First-principles data

r²SCAN predicts that ZrRuIr2 (P4/mmm) has an average Bader volume per Zr atom of 11.1 Å^3, an average Bader volume per Ru atom of 15.1 Å^3 and an average Bader volume per Ir atom of 17.7 Å^3.
r2SCAN+rVV10 shifted to the HSE06 gap predicts that CaPbMgCl6 (P-31c) has a static refractive index n(0) of 1.83, an ion-clamped dielectric constant of 3.35, an optical constant n at 589 nm of 1.87, a Δn (long-wavelength limit) of 0.019, a Δn at 589 nm of 0.020 and an Abbe number (νd) of 29.
r²SCAN gives Ir2ZrAl (I4/mmm) a Fermi-level density of states g(EF) in the presence of SOC of 0.22 per eV per atom and a cohesive energy including spin-orbit coupling of 6.47 eV atom⁻¹.
r2SCAN+rVV10 gives 3R-tantalum carbosulfide (R-3m) an imaginary dielectric function ε2 (interband only) at 0.5 eV of 56, an imaginary dielectric function ε2 (interband only) at 0.75 eV of 23, an imaginary dielectric function ε2 (interband only) at 1 eV of 6.6, an imaginary dielectric function ε2 (interband only) at 1.25 eV of 3.2, an imaginary dielectric function ε2 (interband only) at 1.5 eV of 2.6 and an imaginary dielectric function ε2 (interband only) at 2 eV of 2.6.